Computed values

Q: What does r2SCAN give for Ru2VSb (space group Fm-3m)?
A: The calculated lowest direct bandgap is 0.21 eV.

Task: estimate the r2SCAN result for Pa2NiIn4Te2 (protactinium nickel indium telluride) (space group I4/mmm).
Answer: largest atom-resolved magnetic moment 1.06 μ_B, magnetisation μ0M 0.00 T, Fermi-level spin polarization magnitude 0.0 % and E(lowest non-FM order) − E(FM) -53 meV per magnetic atom

Task: estimate the HSE06 result for Na3As-type Na3Sb.
Answer: calculated bandgap energy 1.0 eV
In experiments on Na3Sb (P63/mmc), the band gap is 1.1 eV (hexagonal, n-type photocathode).

Q: What does PBE segregation energy in McLean's isotherm give for Cu with 0.07% Zr, 200 nm grains and Σ5(310) boundaries?
A: The solute concentration in the grain interior is 0.013 at%.